| Compound | Space group | Method | Result |
|---|---|---|---|
| SrCa5Au6 | Cmmm | DFT-r2SCAN | shear modulus 21.2 GPa; Young's modulus 56.2 GPa; Poisson ratio 0.32; density 8.43 g/cm³; hydrostatic bulk modulus 53.2 GPa; universal anisotropy index 0.03 |
| Rb3Cu2NiBr8 | P21/m | r2SCAN+U+rVV10 | site moments (Ni) 1.56 μB |